## gas-phase reaction ScPhCl2 → ScCl2 + Ph
a collision-limit estimate on r2SCAN-D4//PBE0-D3(BJ) results
remark: not checked against measurements
log10 of an upper bound on the high-pressure rate constant in s⁻¹ (200 °C): -16.9
log10 of an upper bound on the high-pressure rate constant in s⁻¹ (300 °C): -10.7
log10 of an upper bound on the high-pressure rate constant in s⁻¹ (400 °C): -6.4

## gas-phase reaction TiCp2(OiPr)2 → TiCp2(OiPr) + OiPr
a collision-limit estimate on PBE0-D3(BJ) results
remark: not checked against measurements
log10 of an upper bound on the high-pressure rate constant in s⁻¹ (200 °C): -8.0
log10 of an upper bound on the high-pressure rate constant in s⁻¹ (300 °C): -3.0
log10 of an upper bound on the high-pressure rate constant in s⁻¹ (400 °C): 0.5

## gas-phase reaction TeMeEt → TeMe + Et
a collision-limit estimate on CCSD(T)//PBE0-D3(BJ) results
remark: not checked against measurements; spin-orbit coupling is treated only roughly
log10 of an upper bound on the high-pressure rate constant in s⁻¹ (200 °C): -5.1
log10 of an upper bound on the high-pressure rate constant in s⁻¹ (300 °C): -0.9
log10 of an upper bound on the high-pressure rate constant in s⁻¹ (400 °C): 2.0

## the gas-phase reaction [GaH]2 → 2 GaH
a collision-limit estimate on ωB97M(2)//PBE0-D3(BJ) results
remark: not checked against measurements
log10 of an upper bound on the high-pressure rate constant in s⁻¹ (200 °C): 3.5
log10 of an upper bound on the high-pressure rate constant in s⁻¹ (300 °C): 5.6
log10 of an upper bound on the high-pressure rate constant in s⁻¹ (400 °C): 7.1

## the gas-phase reaction MoF5Cl → MoF5 + Cl
a collision-limit estimate on PBE0-D3(BJ) results
remark: not checked against measurements
log10 of an upper bound on the high-pressure rate constant in s⁻¹ (200 °C): -4.4
log10 of an upper bound on the high-pressure rate constant in s⁻¹ (300 °C): -0.6
log10 of an upper bound on the high-pressure rate constant in s⁻¹ (400 °C): 2.1

## gas-phase reaction HfI(OMe)3 → Hf(OMe)3 + I
a collision-limit estimate on ωB97M(2)//PBE0-D3(BJ) results
remark: not checked against measurements
log10 of an upper bound on the high-pressure rate constant in s⁻¹ (200 °C): -22.9
log10 of an upper bound on the high-pressure rate constant in s⁻¹ (300 °C): -15.6
log10 of an upper bound on the high-pressure rate constant in s⁻¹ (400 °C): -10.5

## gas-phase reaction LaCp3(OH2) → LaCp3 + H2O
a collision-limit estimate on ωB97M(2)//PBE0-D3(BJ) results
remark: not checked against measurements
log10 of an upper bound on the high-pressure rate constant in s⁻¹ (200 °C): 9.9
log10 of an upper bound on the high-pressure rate constant in s⁻¹ (300 °C): 10.9
log10 of an upper bound on the high-pressure rate constant in s⁻¹ (400 °C): 11.6

## gas-phase reaction SnMe3(O2CH) → SnMe3 + O2CH
a collision-limit estimate on r2SCAN-D4//PBE0-D3(BJ) results
remark: not checked against measurements
log10 of an upper bound on the high-pressure rate constant in s⁻¹ (200 °C): -22.1
log10 of an upper bound on the high-pressure rate constant in s⁻¹ (300 °C): -14.9
log10 of an upper bound on the high-pressure rate constant in s⁻¹ (400 °C): -9.9

## gas-phase reaction SiEtF3 → SiEtF2 + F
a collision-limit estimate on ωB97M(2)//PBE0-D3(BJ) results
remark: not checked against measurements
log10 of an upper bound on the high-pressure rate constant in s⁻¹ (200 °C): -57.4
log10 of an upper bound on the high-pressure rate constant in s⁻¹ (300 °C): -44.4
log10 of an upper bound on the high-pressure rate constant in s⁻¹ (400 °C): -35.2

## the gas-phase reaction As(NiPr2)3 → As(NiPr2)2 + NiPr2
a collision-limit estimate on ωB97M-V//PBE0-D3(BJ) results
remark: not checked against measurements
log10 of an upper bound on the high-pressure rate constant in s⁻¹ (200 °C): -0.6
log10 of an upper bound on the high-pressure rate constant in s⁻¹ (300 °C): 3.3
log10 of an upper bound on the high-pressure rate constant in s⁻¹ (400 °C): 6.0

## gas-phase reaction MoF3Cl2 → MoF3Cl + Cl
a collision-limit estimate on ωB97M-V//PBE0-D3(BJ) results
remark: not checked against measurements
log10 of an upper bound on the high-pressure rate constant in s⁻¹ (200 °C): -8.3
log10 of an upper bound on the high-pressure rate constant in s⁻¹ (300 °C): -3.9
log10 of an upper bound on the high-pressure rate constant in s⁻¹ (400 °C): -0.8

## gas-phase reaction Si(SiCl3)(OMe)3 → Si(OMe)3 + SiCl3
a collision-limit estimate on CCSD(T)//PBE0-D3(BJ) results
remark: not checked against measurements
log10 of an upper bound on the high-pressure rate constant in s⁻¹ (200 °C): -18.5
log10 of an upper bound on the high-pressure rate constant in s⁻¹ (300 °C): -11.7
log10 of an upper bound on the high-pressure rate constant in s⁻¹ (400 °C): -7.0